Calculated properties

Q: What does r2SCAN meta-GGA give for orthorhombic Cs2Ni3S4 [Fmmm]?
A: The principal EFG component Vzz at the Cs site is -5.49 ×10²¹ V/m², the electric field gradient asymmetry η at the cesium nucleus is 0.51, the magnitude of CQ(Cs) is 0.455 MHz, the highest Cs NQR frequency is 0.095 MHz, the principal EFG component Vzz at the S site is -1.97 ×10²¹ V/m² and the electric field gradient asymmetry η at the sulfur nucleus is 0.19.

Task: estimate the r2SCAN meta-GGA result for orthorhombic Pd2Pt8Al [Immm].
Answer: imaginary part of the interband dielectric function at 0.5 eV 162, imaginary part of the interband dielectric function at 0.75 eV 98, imaginary part of the interband dielectric function at 1 eV 70, imaginary part of the interband dielectric function at 1.25 eV 52, imaginary part of the interband dielectric function at 1.5 eV 39 and imaginary part of the interband dielectric function at 2 eV 24

Task: estimate the r2SCAN shifted to the HSE06 gap result for cubic CsTlF3 [Fm-3m].
Answer: refractive index extrapolated to infinite wavelength 1.69, optical dielectric constant 2.86, index of refraction n for 589 nm light 1.74, Abbe coefficient 16, direct-transition absorption onset at α = 1 × 10⁴ cm⁻¹ 3.90 eV and theoretical energy difference ΔE (absorption onset minus band gap) 0.57 eV

Task: estimate the r2SCAN meta-GGA result for monoclinic La4Sn2N [P21/m].
Answer: 5d-projected electron count per La site in the occupied bands 1.8, occupied La 5d band centre relative to EF -2.12 eV, 4f-projected electron count per La site in the occupied bands 0.2, occupied La 4f band centre relative to EF -1.95 eV, 5s-projected electron count per Sn site in the occupied bands 1.4 and occupied Sn 5s band centre relative to EF -6.89 eV

Q: What does r2SCAN+rVV10 shifted to the HSE06 gap give for triclinic C11H16N4O [P-1]?
A: The direct-transition absorption onset at α = 1 × 10⁴ cm⁻¹ is 4.80 eV, the theoretical energy difference ΔE (absorption onset minus band gap) is 0.09 eV, the direct-transition absorption onset at α = 10 × 10⁴ cm⁻¹ is 4.83 eV, the direct absorption coefficient at 589 nm is 0.00 per μm and the photovoltaic efficiency limit of a 0.5 μm film from direct optical transitions is 0.0 %.

Q: What does r2SCAN+U give for tetragonal NiFeTeO6 [P42nm]?
A: The average atomic basin volume of nickel from Bader analysis is 7.8 Å^3, the average atomic basin volume of iron from Bader analysis is 7.3 Å^3, the average atomic basin volume of tellurium from Bader analysis is 8.6 Å^3 and the average atomic basin volume of oxygen from Bader analysis is 11.9 Å^3.

Task: estimate the HSE06 hybrid DFT result for trigonal NaBiHgF6 [P3].
Answer: theoretical Eg (direct) 5.34 eV, theoretical SOC-corrected band gap 4.59 eV and theoretical spin-orbit-corrected direct band-gap energy 5.05 eV

Q: What does r2SCAN meta-GGA give for tetragonal ordered Hf0.5Zr0.5PdAgIn [P-4m2]?
A: The density of states at the Fermi level with spin-orbit coupling is 0.37 per eV per atom.

Q: What does r2SCAN meta-GGA give for NbCrGe [Pnma]?
A: The mean local plus induced spin moment per Cr atom is 2.51 μ_B.

Task: estimate the r2SCAN meta-GGA result for tetragonal Sr3Cu2Fe2O5Se2 [I4/mmm].
Answer: Néel point 653 K, mean-field critical temperature 1400 K, ΘCW -1500 K, magnon energy bandwidth 150 meV and spin-wave velocity vsw (maximum) 53 km s⁻¹

Task: estimate the r2SCAN meta-GGA result for orthorhombic ordered V3W0.5Mo0.5 [Amm2].
Answer: worst-axis ρ0λ 15.0 ×10⁻¹⁶ Ω m²

Task: estimate the r2SCAN meta-GGA result for orthorhombic Pt2TiAl [Pmmn] (remark: metallic, and in good metals electrons carry most of the heat).
Answer: K/μ 5.18, speed of sound (longitudinal) 4.52 km s⁻¹, transverse sound velocity 1.77 km s⁻¹, average elastic wave velocity vm 2.01 km s⁻¹, Debye temperature (ΘD) 242 K and lower limit of lattice thermal conductivity 0.74 W/mK

Q: What does r2SCAN+U+rVV10 give for trigonal bismuth manganese oxynitrate [P312]?
A: The shear modulus is 40.8 GPa, the Young modulus is 108 GPa, the Poisson ratio is 0.32, the mass density is 6.58 g/cc, the bulk modulus B is 93.4 GPa and the AU is 2.3.

Task: estimate the HSE06 hybrid DFT result for TlPbCo2Br8 [R-3].
Answer: theoretical E_gap 0.0 eV

Task: estimate the r2SCAN meta-GGA result for tetragonal HfTi2Al2 [P4/mbm].
Answer: density of states at the Fermi level with spin-orbit coupling 0.59 per eV per atom and atomisation energy per atom including spin-orbit effects 4.86 eV/atom

Task: estimate the r2SCAN+U result for monoclinic Cs2Sr2PuO6 [C2/m].
Answer: depth of the opposite-spin VBM below the overall VBM 0.96 eV and spin splitting between the conduction band edges 0.74 eV